r2SCAN+rVV10 run on (Ca, Sn)-codoped w-AlN with Ca on 8.33% and Sn on 8.33% of cation sites, σ = 0, single SQS configuration, Al₄₀Ca₄Sn₄N₄₈ (remark: not checked against measurements) finished: a-axis lattice parameter = 3.190 Å, c-axis lattice constant = 5.090 Å
RPBE on rescaled r2SCAN geometries run on an extra O atom in amorphous TiSi, mean over cells, without zero-point energy (remark: not checked against measurements; a site's energy may be too low, if the glass itself settled; a most stable site has a host atom moved to another place, and a lower one may have been missed; a learned potential made the glass) finished: solution energy E_sol at the lowest-energy site (per atom, referenced to triplet O₂ gas) = -3.35 eV
ωB97M-V//ωB97X-D3(BJ) run on the gas-phase dissociation HfClBr⁻ → HfBr + Cl⁻ (remark: not checked against measurements) finished: E_diss at 0 K = 3.02 eV
r2SCAN+rVV10 run on clean Ru(0001) surface, reaction Ru(EtCp)2 → C14H17Ru* + H* (by C-H scission; Ru(EtCp)2 = bis(ethylcyclopentadienyl)ruthenium) at a full inhibitor layer of thiophene (bound by thiophene → C4H4S*; 2.5 per nm²), A = 1.57 nm² per cell (remark: not checked against measurements) finished: apparent activation energy relative to the separated reactants = 0.00 eV, activation barrier from the adsorbed state = 1.03 eV, change in transition-state energy on inhibition, inhibited minus uninhibited, most favourable site on each surface = 2.29 eV, reaction energy with the products still adsorbed, referenced to the separated reactants = -0.11 eV
DD-RSH-CAM + a hydrogenic model with r2SCAN's band mass run on rock salt magnesium oxide, Br_O (remark: the host's gap may be too wide; this method missed its lab check) finished: (+1/0) CTL above the VBM = 8.47 eV, donor ionization energy (+1/0) = 0.05 eV
RPBE on r2SCAN+rVV10 geometries run on one W atom on an unsupported 1H-MoS₂ monolayer in which a single Mo is replaced with Re (remark: the same calculation in r2SCAN+rVV10 missed its lab check) finished: ETS (through-sheet penetration, free atom = 0) = -1.37 eV, transition-state energy for passing through the sheet, relative to an adatom on the pristine sheet = -0.06 eV
PBEsol run on Co-doped tetragonal (P42/nmc) HfO₂ with Co on 9.38% of cation sites and compensating vacancies on 4.69% of O sites, σ = 0, single SQS configuration, Hf₂₉Co₃O₆₁ (remark: not checked against measurements; the tetragonal cell is distorted, and is tetragonal only on average; the gap is narrow, which makes responses unsure) finished: one third of the trace of the optical dielectric tensor = 5.25
r2SCAN run on α-quartz SiO2 [P3221], Mg on Si's site, charge -2, atom: Si with 4 O at 1.55 to 1.65 Å, 3.1 Å from the defect finished: ground-state partial charge on silicon from Bader analysis = 3.21 e, shift in the QTAIM atomic charge of Si from its value in the defect-free crystal = -0.02 e